Simulation summary

orthorhombic Mg2PtPd3 (Cmmm), biaxially strained by +2.25% in the (001) plane, cell otherwise fixed / HSE06 hybrid DFT / calculated energy gap 0.00 eV
tetragonal VRh (P4/mmm), +2% [100] uniaxial strain, lateral dimensions fixed / DFT (PBEsol) / electronic density of states near the Fermi level (within about 0.2 eV) 1.114 states/eV per atom / mean carrier speed at the Fermi energy 4.274 10⁵ m/s / total energy per atom referenced to zero strain 6.916 meV/atom / σ (uniaxial, tension positive) 8.263 GPa
rhombohedral BaSrNi6 (R-3m), at p = 2 GPa / r2SCAN meta-GGA / cell volume per atom 18.1 Å^3/atom
orthorhombic ThBi (Imma) / WC (remark: doubtful: it includes the strain energy of another functional's geometry) / relative energy E_rel (reference: R-3m ordering) -80.76 meV/atom
monoclinic Pb5HgSe6 (C2/m), (001) in-plane biaxial strain of -0.75% / r2SCAN meta-GGA / cell volume per atom 28.4 Å^3/atom
Hf2TiSiO8 (P2/m) / r2SCAN meta-GGA (remark: doubtful) / conduction-band effective mass 1.39 m₀
triclinic Ba2Sr2SnS5 (P1), P1 chemical order, 44% hetero-pairs / r2SCAN meta-GGA / calculated energy gap 1.93 eV
Cu3Ga (Fm-3m) / OFR2 / electronic density of states near the Fermi level (within about 0.2 eV) 0.267 states/eV per atom / mean carrier speed at the Fermi energy 11.74 10⁵ m/s
Mg2Hg3S5 (I-4m2) / rSCAN / cell volume per atom 24.6 Å^3/atom
monoclinic C4Cl6Ge2O4Ru (P21/c), at p = 3 GPa / optPBE-vdW (remark: doubtful) / harmonic mean of the directional hole effective masses 3.288 m₀
rhombohedral Nb3Mo3PbGe (R3), +3% [0001] uniaxial strain, lateral dimensions fixed / PET-OMat-S (machine-learned potential) / total energy per atom referenced to zero strain 12.12 meV/atom / σ (uniaxial, tension positive) 7.302 GPa
tetragonal Sc4ZnCuGa2 (P4/mmm) / SevenNet-0 (machine-learned potential) / C44 24.47 GPa / Poisson's ratio (Voigt–Reuss–Hill average) 0.410 / longitudinal sound speed in the polycrystalline material 4.543 km s⁻¹ / transverse sound velocity vt of the polycrystalline aggregate 1.774 km s⁻¹ / Debye temperature (elastic) 226.4 K
orthorhombic In2AlP3 (Imm2) / DFT (PBEsol) / conduction-band effective mass 0.11 m₀
cubic Ba2GaVO6 (Fm-3m) / DFT (PBEsol) / conduction-band effective mass 1.56 m₀
monoclinic Pd4Ag5 (C2/m), biaxially strained by +1.5% in the (001) plane, cell otherwise fixed / EAM (force field) / total energy per atom referenced to zero strain 6.155 meV/atom / average of the two in-plane principal stresses (tension taken as positive) 3.938 GPa
KTlRuF6 (F-43m) / DFT (PBEsol) / net spin moment 0.22 μB per atom
orthorhombic C2H4S2 (Pna21) / DFT-LDA / conduction-band effective mass 2.32 m₀
monoclinic Ni8Sn3 (C2/m) / SevenNet-0 (machine-learned potential) / cell volume per atom 13.2 Å^3/atom
rhombohedral KRhSe2 (R-3m), +2% [0001] uniaxial strain, lateral dimensions fixed / HSE06 hybrid DFT / calculated lowest direct band-gap energy E_dir 1.994 eV / total energy per atom referenced to zero strain 1.926 meV/atom / σ (uniaxial, tension positive) 1.453 GPa
MnP-type PdSi (Pnma), +2.25% uniaxial strain along [010] / r2SCAN meta-GGA / calculated energy gap 0.00 eV [expt.: unstrained PdSi (B31, Pnma): band gap = 0 eV (a metal, no gap)]
Pb5Se7 (C2/m) / PET-OMat-S (machine-learned potential) / cell volume per atom 30.0 Å^3/atom
hexagonal Zr3PtNiAgAl3 (P-6) / HSE06 hybrid DFT (remark: without LO-TO splitting) / highest-frequency Γ mode without LO–TO splitting 340 cm-1
tetragonal HfNbC2 (P4/mmm) / r2SCAN+rVV10 / heat of formation -0.96 eV per atom
ZrAg3 (P4/nmm) / PET-MAD-S 1.6 (machine-learned potential) / C44 52.65 GPa / Poisson's ratio (Voigt–Reuss–Hill average) 0.340 / longitudinal sound speed in the polycrystalline material 3.688 km s⁻¹ / transverse sound velocity vt of the polycrystalline aggregate 1.816 km s⁻¹ / Debye temperature (elastic) 227.9 K